Within PBEsol, an alpha-PbO2-type tin dioxide(001) slab (Pbcn) (10.5 Å film) is found to have a surface energy σ of 1.58 J/m2.
Experimentally, Ta (Im-3m) has a mean surface energy of 2.5 J/m² (at the melting point). a bcc tantalum(111) slab (4.7 Å film) was studied in PET-OMat-S (machine-learned potential), where its surface energy σ equals 2.68 J/m2.
Within PBE, an orthorhombic palladium monogermanide(100) slab (11.4 Å film) (remark: doubtful: it includes the strain energy of another functional's geometry) is found to have a surface energy σ of 1.25 J/m2.
Within LDA, a ruthenium(001) slab (Fm-3m) (21.0 Å film) (remark: doubtful: it includes the strain energy of another functional's geometry) is found to have a surface energy σ of 3.52 J/m2.
The (11-20) surface of TiAl (P-6m2) (7.2 Å film) was studied in PBE, where its surface energy σ equals 1.51 J/m2.
a B2 LaMg(110) slab (Pm-3m) (11.2 Å film) was studied in r2SCAN (remark: doubtful: it includes the strain energy of another functional's geometry), where its surface energy σ equals 0.84 J/m2.
Within PBEsol, a Co2WVSi2(010) slab (Pmc2_1) (13.6 Å film) is found to have a surface energy σ of 3.23 J/m2.
Within SevenNet-l3i5 (machine-learned potential), the (11-20) surface of BP (R-3m) (8.1 Å film) is found to have a surface energy σ of 1.62 J/m2.
Within LDA, the (110) surface of RuCoGa2 (P4/mmm) (4.1 Å film) is found to have a surface energy σ of 2.13 J/m2.
an orthorhombic cesium lead bromide(010) slab (6.8 Å film) was studied in PBE+D3 (remark: doubtful: it includes the strain energy of another functional's geometry), where its surface energy σ equals 0.28 J/m2.
Within PET-OMAD-S (machine-learned potential), a B2CS(11-20) slab (R3m) (4.3 Å film) is found to have a surface energy σ of 1.44 J/m2.
As measured, Si3N4 (phase not stated) has a mean surface energy of 1.8 J/m² (clean powder). The (0001) surface of β-Si3N4 (P63/m) (7.3 Å film) was studied in PBE+D3 (remark: doubtful: it includes the strain energy of another functional's geometry), where its surface energy σ equals 3.06 J/m2.